First-principles data

Crystal  Symmetry  System  Theory  Remark  Result
MoF6* on rutile TiO2(110) fluorinated with 5.2 on-top and 5.2 bridging F per nm²  -  associative (non-dissociative) adsorption at 0.87 nm⁻²  r2SCAN+rVV10  the surface is metastable, as it has a lower form  surface distortion energy 0.00 eV; adsorbate deformation energy 0.00 eV; adsorbate-slab interaction energy, excluding deformation energies -0.34 eV; non-local dispersion part of the adsorption energy -0.25 eV
non-crystalline Al2O3  -  reaction Al-O + H2S → Al-SH + H-O of one molecule with one Al-O bond, one representative bond, d(Al–O) = 1.77 Å, forming ∠Al–O–Al = 127° and 130°, attacked Al bound to 5 O, leaving O to 3 Al  PBE0-D3(BJ) on r2SCAN+rVV10 geometries  a learned potential made the glass; the molecule falls apart with no barrier; the attacked bond doesn't fully break  calculated cell bandgap at the Γ point after the reaction 5.87 eV
isolated neutral V–Tl diatomic system  -  for the lowest-energy unrestricted determinant found  scalar-relativistic ωB97M-V  unlike r2SCAN's  difference between the numbers of majority- and minority-spin electrons at 1.1 Å 2; difference between the numbers of majority- and minority-spin electrons at 1.4 Å 6; difference between the numbers of majority- and minority-spin electrons at 2.2 Å 4; difference between the numbers of majority- and minority-spin electrons at 2.4 Å 4
gaseous BBr2I  -  name: dibromoiodoborane  ωB97X-D3(BJ)  -  Hirshfeld partial charge on boron 0.06 e; net charge on each Br atom from Hirshfeld population analysis -0.03 e; Hirshfeld partial charge on iodine -0.01 e
the second transition state in the aqueous cleavage of the Si-O bond of Si(OSiH3)(OH)F-OSiH3 (a cluster model of SiO2) by HF2⁻  -  3 further explicit waters, etchant at 1 mol/L, associative path; at this point: Si-O breaks and H transfer  ωB97M-V/SMD//B3LYP-D4  -  Wiberg bond order (WBO) of the silicon–oxygen bond to the leaving group 0.20; partial charge on the central Si from IAO population analysis 2.00 e; IAO charge on the leaving O -0.89 e
a-InGaZnO (In:Ga:Zn = 4:2:3)  -  Zn atom (bonded to 4 O at 1.92 to 2.02 Å), quenched sample no. 1, free of defects  LAK on r2SCAN geometries  such values missed their lab check; a learned potential made the glass; the sign means little, as η is near 1  ⁶⁷Zn quadrupolar coupling constant C_Q 6.0 MHz
gaseous CH2=CF  -  name: 1-fluorovinyl radical  ωB97M-V//ωB97X-D3(BJ)  -  AIE 8.63 eV; adiabatic electron affinity EA_ad 1.58 eV
amorphous InGaZnO4 with 6.9 OH groups/nm²  -  surface Ga atom (bonded to 3 O, and to Cl of the adsorbate; 1.2 Å below the adsorbate-free surface's top heavy atom) beside reacted SiHCl3 (split into Cl2HSi (on O) and Cl (on Ga)), surface coverage 0.86 nm⁻²  r2SCAN+rVV10  one small patch, and a learned potential made the glass; the surface is metastable, as it has a lower form; other products may be lower  length of the shortest gallium–oxygen bond 1.83 Å; d_max(Ga–O) 1.91 Å; substrate–adsorbate bond distance d(Ga–Cl) 2.17 Å
monoclinic HfO2  P21/c  P on O's site, on the O site with 4 Hf neighbours at a mean 2.20 Å, net spin 1 μB at charge +4 and 0 μB at charge +3  DD-r2SCAN  it has rearranged away from the named sites; one charge is never the lowest (negative U); such values missed their lab check  vertical emission energy for recombination of a conduction band electron with the defect in charge state +4 3.39 eV; vertical photoionisation energy for electron release from charge state +3 5.37 eV
cyclo[C(CHCH2)CHCHCHCH]* → cyclo[C(CHCH)CHCHCHCH]* + H* on Ru(10-11)  -  -  rev-vdW-DF2  not checked against measurements  ΔE_rxn (species adsorbed separately) -0.28 eV
bare, unpassivated (100) TiN  -  C atom (bonded to O and W, and to Ti of the surface) of intact adsorbed W(CO)6, surface coverage 0.86 nm⁻²  r2SCAN on r2SCAN+rVV10 geometries  -  ground-state Bader charge of C 0.38 e; final-state partial charge on C from Bader analysis, including the charge of the core hole -0.32 e; core-hole-induced increase in the adsorbate's Bader electron count (overestimates CT) 1.09
Ti adatom on Al-terminated Cmmm Al2Ti(001)  -  ideal cut from the bulk, energetically most favorable termination, b longer than a  r2SCAN meta-GGA  not checked against measurements; its lowest form is Ti on Al's site plus Al adatom; uses lower magnetic states in which it wasn't relaxed; this ideal face wouldn't be stable in equilibrium  jump attempt frequency along [100] in Vineyard's harmonic transition state theory 380 THz; absolute value of the imaginary vibrational frequency at the transition state, along [100] 2.4 THz
Al(acac)Cl* + Cl* formation from Al(acac)Cl2* at the Al/Sc-terminated (111) facet of Al3Sc  -  acac: acetylacetonate  rev-vdW-DF2  this method missed its lab check  activation barrier relative to the adsorbed reactant 0.34 eV; transition-state energy relative to the gas-phase reactant -1.55 eV
O⁻ + ReO2F⁺ ion-pair channel of gas-phase ReO3F under electron impact  -  -  r2SCAN-D4//ωB97X-D3(BJ)  not checked against measurements  thermochemical onset at 0 K 14.83 eV
aqueous reaction in which the HO2⁻ anion oxidizes the germanium–silicon bond of the SiGe model cluster GeHF2-SiH3  -  3 more waters included explicitly, 1 mol dm⁻³ etchant, oxidation proceeds stepwise  LC-ωPBE-D3(BJ)/SMD//B3LYP-D4  this method missed its lab check  G(reactant complex) − G(separated reactants) at 25 °C 16.3 kJ mol⁻¹; Gibbs free energy of the first intermediate (adduct) relative to the separated reactants at 25 °C -23.4 kJ mol⁻¹; Gibbs energy of the second transition state relative to the separated reactants (Si-O forms, Ge-Si breaks and Ge-O breaks, 25 °C) 35.2 kJ/mol; free energy of INT2 (bond broken, no replacement group bound) with respect to the isolated reactants at 25 °C -26.7 kJ mol⁻¹; Gibbs energy of the third transition state relative to the separated reactants (Ge-O forms and O-O breaks, 25 °C) 34.0 kJ/mol; Gibbs free energy change from the separated reactants to the product complex at 25 °C -500.6 kJ mol⁻¹
removal of a neutral PF3 fragment from Fe(PF3)3⁺ in vacuum to leave Fe(PF3)2⁺  -  -  ωB97M-V//ωB97X-D3(BJ)  not checked against measurements  dissociation energy at 0 K 0.77 eV
bare W(110)  -  ZrCl4 adsorbed on a full inhibitor layer of aniline (bound by aniline → C6H6N* + ½ H2; 2.0 per nm²), less one molecule per cell,, 1.48 nm² cell  transition-state theory on optB88-vdW//r2SCAN+rVV10  not checked against measurements; with estimated vibrations  kB T² d ln k_des/dT for molecular desorption at 250 °C 3.35 eV; log10 of the rate coefficient for molecular desorption in s⁻¹ at 150 °C -22.2; log10 of the rate coefficient for molecular desorption in s⁻¹ at 250 °C -14.6; log10 of the rate coefficient for molecular desorption in s⁻¹ at 350 °C -9.4
dimerized Si(100)-(2×1) surface saturated with one H atom per dimer atom  -  reaction Si-H* + HfCl4 → Si-Cl* + HfHCl3 at a full inhibitor layer of butylphosphonic acid (bound by BuPO3H2 + H* → PC4H10O3* + H2; 5.1 per nm²), 1.18 nm² surface unit cell  r2SCAN+rVV10  not checked against measurements  reaction energy between isolated reactants and isolated products 2.61 eV
gas-phase dissociation Mo(cod)(CO)3⁺ → Mo(cod)(CO)2⁺ + CO  -  cod: 1,5-cyclooctadiene  ωB97M-V//ωB97X-D3(BJ)  not checked against measurements; far from the other functionals  dissociation energy at 0 K 1.42 eV
tetragonal BCLuNi  No. 129  structure optimized with r2SCAN  LAK + Boltzmann transport with a constant mean free path  not checked against measurements  orbital contribution to the transverse MR ratio (3-axis avg., B·λ = 100 T·nm) 0.54 %; orbital contribution to the transverse MR ratio (3-axis avg., B·λ = 1000 T·nm) 18 %; orbital Δρ/ρ (B ∥ I, three-axis average, Bℓ = 100 T nm) 0.17 %; orbital Δρ/ρ (B ∥ I, three-axis average, Bℓ = 1000 T nm) 3.5 %
clean Mo(110)  -  inhibitor layer of (diethylamino)trimethylsilane (bound by SiMe3(NEt2) → C4H10N* + SiC3H9*), 1.54 nm² surface unit cell  optB88-vdW//r2SCAN+rVV10  r2SCAN+rVV10 missed its lab check on layers' densities and losses  full-layer coverage, until sites run out or further molecules gain over 0.9 eV less than the first 1.3 molecules per nm²
wurtzite aluminium nitride  No. 186  Os_Al center, ground-state configuration in each charge state  r2SCAN meta-GGA  not checked against measurements  (0/+) CTL above the VBM 2.70 eV; linear pressure coefficient of ε(+1/0) − E_VBM 4 meV/GPa; ∂(E_CBM − ε(+1/0))/∂P 38 meV/GPa
reaction Ir(acac)3(g) + SiH2Cl2(g) → IrSi(s) + 3/2 CH3CHCH2(g) + 3 CH2CO(g) + 3/2 C2H4(g) + 3/2 CO2(g) + 2 HCl(g)  -  acac: acetylacetonate  ωB97M(2) with measured sublimation enthalpies and rev-vdW-DF2's formation energy of the solid  the same calculation in ωB97M-V missed its lab check  heat of reaction at 298 K (ΔH) 5.20 eV
tetragonal pentatungsten trisilicide  No. 140  -  RPBE  not checked against measurements  G/A (ballistic) across (001) 0.427 ×10¹⁵ S/m²; G/A (ballistic) across (100) 0.493 ×10¹⁵ S/m²; G/A (ballistic) across (110) 0.470 ×10¹⁵ S/m²; G/A (ballistic) across (101) 0.456 ×10¹⁵ S/m²; G/A (ballistic) across (111) 0.463 ×10¹⁵ S/m²; ballistic conductance per area, mean over all planes 0.475 ×10¹⁵ S/m²
GaN  P63mc  wurtzite structure, in hydrostatic tension  r2SCAN meta-GGA  -  volumetric strain at 12% mean normal strain 40.5 %; volumetric strain at 12.5% mean normal strain 42.4 %
clean Ir(111)  -  Cl atom (in ClSi; bonded to Si) of reacted SiCl2 (split into ClSi (on Ir) and Cl (on Ir)), surface coverage 0.98 nm⁻²  r2SCAN ΔSCF on r2SCAN+rVV10 geometries  not checked against measurements; other products may be lower  ΔEB(Cl 2p3/2) relative to Si-bonded Cl in SiCl2 gas with the surface's pre-adsorption work function added -1.47 eV; Cl 2p3/2 binding-energy shift excluding final-state relaxation, relative to Cl bound to Si in gaseous SiCl2 and aligned to the vacuum level by adding the adsorbate-free work function 0.78 eV; Cl 2p3/2 BE shift due to final-state effects, referenced to Cl bound to Si in SiCl2 vapor (WF of the adsorbate-free surface added to the BE) -2.25 eV
the gas-phase dissociation YCl3(SMe2)⁺ → YCl3 + Me2S⁺  -  -  ωB97M-V//ωB97X-D3(BJ)  not checked against measurements  dissociation energy at 0 K 0.49 eV
a-In-Zn-O (cation ratio In:Zn = 1:3)  -  Zn atom (bonded to 4 O; to 5 O without the defect; 2.75 Å from the defect) at an O vacancy holding one H (charge -1; as H on metal; the missing O was bonded to 1 In and 3 Zn; nearest metals In at 1.4 Å, Zn at 1.8 Å, Zn at 2.1 Å, Zn at 2.7 Å and Zn at 3.3 Å)  HSE06 on r2SCAN geometries  such values missed their lab check; a learned potential made the glass; it may ionize in a larger cell; metals trap two of the electrons, and in HSE06 such forms are almost never as stable as charge +1; the sign means little, as η is near 1  ⁶⁷Zn quadrupolar coupling constant C_Q -21.6 MHz
freestanding (110)-oriented ZrO2 thin film 8 cation layers thick, cut from the ferroelectric orthorhombic Pca2_1 phase  -  polar axis ∥ c, biaxial strain ε = -1.5%, uncapped  r2SCAN+rVV10  not checked against measurements  effective coordination number (ECoN) of cation layer 1, counted from the surface (average of the two surfaces) 5.3; effective coordination number (ECoN) of cation layer 2, counted from the surface (average of the two surfaces) 6.7; effective coordination number (ECoN) of cation layer 3, counted from the surface (average of the two surfaces) 6.9; effective coordination number (ECoN) of cation layer 4, counted from the surface (average of the two surfaces) 6.8
SiHCl2 on the Si-terminated C49-TiSi2(021) surface (a < c < b)  -  -  optB88-vdW//rev-vdW-DF2  the same calculation in rev-vdW-DF2 missed its lab check  ΔEf (vs. HCl(g), SiH4(g), H2(g)) -2.56 eV
gas-phase dissociative ionization e⁻ + Sn(OH)(dmap) → Sn(dmap)⁺ + OH + 2 e⁻  -  dmap: 1-dimethylamino-2-propoxo  r2SCAN-D4//ωB97X-D3(BJ)  not checked against measurements  thermochemical onset at 0 K 9.48 eV
amorphous Si3N4 with 4.3 NH2 and 4.3 NH per nm²  -  bis(ethylcyclopentadienyl)ruthenium adsorbed on a full inhibitor layer of methanesulfonic acid (bound by MeSO3H + NH2* → CH3SO3* + NH3; 3.4 per nm²), less one molecule per cell,, 1.16 nm² cell, gas at 10 Pa  transition-state theory on rev-vdW-DF2//r2SCAN+rVV10  not checked against measurements; one patch of a glass that a learned potential made; the slab has a lower form; with estimated vibrations  log10 of the equilibrium site occupancy (fraction of sites) by the intact molecule at 250 °C, neglecting reactions -7.6